Simulation summary

ScNbO4 (Cmmm) / DFT-PBEsol / conduction-band effective mass 0.82 m₀
Sn7PbO8 (Cm) / DFT (LDA) (remark: doubtful: it relaxed to a cell whose proportions differ from the given one's by over 8%) / conduction-band effective mass 0.30 m₀
KLaTi2O6 (P4/mmm), +1.2% shear strain between [100] and [001] / DFT-PBEsol (remark: doubtful) / conduction-band effective mass 0.60 m₀
15R-SiC (R3m), +1% biaxial strain in the (0001) plane / mBJ / conduction-band effective mass 0.38 m₀ [measured: unstrained SiC (15R, R3m): electron mass 1 m_e]
cubic CsSnBr3 / GLLB-SC / conduction-band effective mass 0.15 m₀
TaNbO5 (P2_1/m), at 16 GPa / DFT-PBEsol / conduction-band effective mass 0.52 m₀
GaSbO4 (P3_121), on the lattice of GaAsO4 / DFT (LDA) / conduction-band effective mass 0.34 m₀
MgLa2O4 (I4/mmm), +1.6% uniaxial strain along [110] / PBE+rVV10L / conduction-band effective mass 0.58 m₀